First-principles data

| formula | system | functional | remark | lower limit of log10 r_uptake(Mo(110)) − log10 r_uptake(Si3N4) at 550 °C | upper limit of the common logarithm of the uptake rate on Mo(110) divided by that on Si3N4, 550 °C |
|---|---|---|---|---|---|
| bare Mo(110) surface versus an amorphous Si3N4 surface with 4.3 NH2 per nm² and 4.3 NH per nm² | initial uptake of MoCl5 after the inhibitor pyridine (100 Pa; a layer with a one-molecule gap in each cell wherever it stays), P_prec = 10 Pa | transition-state theory on rev-vdW-DF2//r2SCAN+rVV10 (no better than guessing on published processes) | this method missed its lab check on sticking probabilities; first steps on ideal surfaces, not a film's selectivity; one patch of a glass that a learned potential made; the limits are for a further step that takes 1 s or no time; the slab has a lower form; this approach missed its lab check on selectivity; uptake on Mo(110) may be too high; uptake on Si3N4 may be too high | -2.6 | 1.4 |